Calculated properties

Task: estimate the r²SCAN molecular dynamics result for the recoil ejection of F from the surface of hydroxylated monoclinic HfO2(-111), with 2.3 terminal OH and 2.3 bridging OH per nm², then modified (OH replaced by F: 3.1 per nm²) (kick along the outward normal to the F atom, which has 2 F-Hf bonds to the surface and lies 1.11 Å below the highest atom, 1.31 nm² cell at 0 K, one trajectory after a recoil of 8.337 eV) (remark: the fragment may still share charge with the slab where its flight was stopped).
Answer: kinetic energy of the F along the normal (at 5.99 fs) 7.22 eV, kinetic energy of the F along the normal (at 12.68 fs) 5.37 eV, kinetic energy of the F along the normal (at 19.1 fs) 4.12 eV, kinetic energy of the F along the normal (at 27.88 fs) 3.07 eV, kinetic energy of the F along the normal (at 36.88 fs) 2.44 eV and kinetic energy of the F along the normal (at 47.38 fs) 2.02 eV

Task: estimate the r²SCAN molecular dynamics result for the recoil ejection of F from the surface of H/Si(110) (initially one H atop each surface Si) with 4.8 × 10¹⁴ cm⁻² of the H replaced by F (kick along the outward normal to the F atom, which has 1 F-Si bond to the surface and lies 0.01 Å below the highest atom, 1.25 nm² cell at 0 K, one trajectory after a recoil of 7.096 eV).
Answer: kinetic energy of the F along the normal (at 6.57 fs) 5.73 eV, kinetic energy of the F along the normal (at 14.18 fs) 3.90 eV, kinetic energy of the F along the normal (at 23.05 fs) 2.52 eV, kinetic energy of the F along the normal (at 33.55 fs) 1.62 eV, kinetic energy of the F along the normal (at 47.05 fs) 1.08 eV and kinetic energy of the F along the normal (at 63.55 fs) 0.79 eV